Simulation summary

At the DFT-PBEsol level, the (100) surface of PtPdGe2 (Pmn21) (7.3 Å film) shows a surface formation energy of 1.40 J/m^2. According to DFT-r2SCAN, the PbSe<sub>2</sub>Sn (1 0 0) surface (P4/nmm) (t<sub>film</sub> = 4.3 Å) (remark: doubtful: it includes the strain energy of another functional's geometry) has a surface formation energy of 0.19 J/m^2. At the DFT-PBE level, the (101) surface of CuO (P42/mmc) (10.3 Å film) shows a surface formation energy of 0.57 J/m^2. According to DFT-PBEsol, the Al<sub>2</sub>Ru (1 1 0) surface (I4/mmm) (t<sub>film</sub> = 13.3 Å) has a surface formation energy of 1.96 J/m^2. At the DFT (LDA) level, the (001) surface of Li (Fm-3m) (19.4 Å film) (remark: doubtful: it includes the strain energy of another functional's geometry) shows a surface formation energy of 0.58 J/m^2. At the DFT-r2SCAN level, the HfO<sub>4</sub>Sn (0 1 0) surface (P2<sub>1</sub>/m) (t<sub>film</sub> = 7.0 Å) (remark: doubtful: it includes the strain energy of another functional's geometry) shows a surface formation energy of 1.22 J/m^2. According to DFT-PBEsol, the (111) surface of Nb3Sn (Pm-3m) (7.2 Å film) has a surface formation energy of 1.85 J/m^2. At the rev-vdW-DF2 level, the (110) surface of TiNbSi4 (F222) (4.2 Å film) (remark: doubtful: it includes the strain energy of another functional's geometry) shows a surface formation energy of 2.14 J/m^2. According to DFT-r2SCAN, the ordered Ta<sub>0.5</sub>Nb<sub>0.5</sub>Sb (0 1 0) surface (Imm2) (t<sub>film</sub> = 7.5 Å) (remark: doubtful: it includes the strain energy of another functional's geometry) has a surface formation energy of 1.75 J/m^2. At the PET-OMat-S (machine-learned potential) level, the (110) surface of HfTiGe2Si2 (F222) (4.4 Å film) shows a surface formation energy of 1.08 J/m^2. At the PET-OMAD-S (machine-learned potential) level, the (11-20) surface of PbSiGe2 (P3m1) (6.3 Å film) shows a surface formation energy of 0.69 J/m^2. At the BLYP level, the ordered CrAs<sub>0.5</sub>Sb<sub>0.5</sub> (11-20) surface (P-6m2) (t<sub>film</sub> = 3.8 Å) (remark: doubtful: it includes the strain energy of another functional's geometry) shows a surface formation energy of 0.25 J/m^2. According to SevenNet-l3i5 (machine-learned potential), the AlAs<sub>3</sub>Ga<sub>2</sub> (11-20) surface (P3m1) (t<sub>film</sub> = 6.1 Å) has a surface formation energy of 0.62 J/m^2. According to DFT-PBEsol, the (11-20) surface of RuIr (R-3m) (6.8 Å film) (remark: doubtful: it includes the strain energy of another functional's geometry) has a surface formation energy of 3.39 J/m^2. According to DFT-PBE, the B2 MgRh (1 1 0) surface (t<sub>film</sub> = 6.6 Å) has a surface formation energy of 1.56 J/m^2. According to DFT-PBEsol, RbPb2AsBr2(11-20) (P-6m2) (4.3 Å film) has a surface formation energy of 0.23 J/m^2.